Computed values

With AM05, we obtain for NaYSSe in R3m a formation enthalpy of -1.74 eV per atom.

With rev-vdW-DF2, we obtain for the titanium zirconium selenide Ti4ZrSe10 in P-3m1 a formation enthalpy of -1.18 eV per atom.